Calculated properties

Formula; Symmetry; System; Theory; Remark; Valence band maximum below the vacuum level [eV]
Pb₃TeO₄I₂(010) slab; Amm2, #38; 5.7 Å film; HSE; -; 6.93
BaGaAlTe₄(100) slab; P4/nbm, #125; 8.4 Å film; HSE; -; 6.01
KCdAs(100) slab; P4/nmm, #129; 11.3 Å film; optB88-vdW; -; 3.30
SiAs₂; -; V(As)⁰ (site 3 of 4) in a sheet, 48-atom cell; LDA; -; 5.27
ordered HfS₀.₅Se₁.₅; -; two-dimensional structure; GGA-PBEsol; -; 5.55
half-Heusler ThRhSb(110) slab; -; 9.4 Å film; r²SCAN; -; 3.63
Rb2PBr5; -; (100) film, about 12 Å thick (on the ordered crystal's own axes); LDA; -; 5.69
Rb₂NaIrBr₆(101̄0) slab; P3̄m1, #164; 6.4 Å film; r2SCAN+SOC; -; 4.88
ordered In₀.₅Al₀.₅P₀.₅As₀.₅(010) slab; Cm, #8; 4.1 Å film; r²SCAN; -; 5.79
Sr₂CuP₂O₈(001) slab; C2/m, #12; 12.6 Å film; r2SCAN+D3(BJ)-ATM; not the ground state; 5.93
HgI₂; -; Cd(Hg) in a sheet, 1 in 8; LDA; -; 6.58
ScBN₂(112̄0) slab; P3m1, #156; 6.1 Å film; GGA-PBEsol; -; 2.77
Na₄InBr₅; -; (100)-oriented slab, about 14 Å thick ({310} on the underlying cubic axes), with Ag for the outermost Na; optB88-vdW; -; 4.85
Cs₂AgAuTe₂(112̄0) slab; P6̄m2, #187; 9.5 Å film; HSE12; -; 4.68
ordered Cd₀.₂₅Zn₀.₇₅S(100) slab; Pmn2₁, #31; 9.6 Å film; LDA; -; 6.31
rock-salt RaO(110) slab; -; 10.0 Å film; r²SCAN; -; 2.43
Cu₂GeS₃(100) slab; Cmc2₁, #36; 11.0 Å film; r²SCAN; -; 5.10
ZnTiO₃(001) slab; P1̄, #2; 10.0 Å film; LDA; -; 7.71
HfZrTiS₆; -; two-dimensional structure; r²SCAN; -; 6.56
KScSe₂(112̄0) slab; R3m, #160; 9.8 Å film; HSE; -; 4.80
SrSn₅Te₆(010) slab; C2/m, #12; 13.5 Å film; HSE; -; 4.98
CsC; Pnma; (010) surface, 7.4 Å film; r²SCAN; doubtful: the cells may differ in a second way, such as a distortion that only some of them made, so their differences needn't come from the stated change; 2.98
SrTcO₃(100) slab; C2/m, #12; 18.2 Å film; SOGGA; -; 3.33
Pb₃Sn₂S₃Se₂(110) slab; I4mm, #107; 5.9 Å film; HSE; -; 4.68